Ge₂Sb₂SeSTe₃ (Cm, monoclinic) was studied in DFT (PBE) (remark: doubtful: it includes the strain energy of another functional's geometry), where its ΔE_mix vs. Cm Ge₂Sb₂Se₂Te₃ and Cm Ge₂Sb₂S₂Te₃ equals 0.220 meV per atom.